Calculated properties

crystal, system, theory, remark, "log10 γ (reaction probability per gas-phase collision with the surface, no blocking by the layer, 300 °C)"
decomposition of surface-bound CH₃CH₂OH to surface-bound CH₃CH₂O and H on Rh(111) with 3.0 coadsorbed CH₂CHCH₂ per nm², 1.01 nm² cell, harmonic transition-state theory on RPBE//rev-vdW-DF2, any barrier to entering the layer is left out, -13.9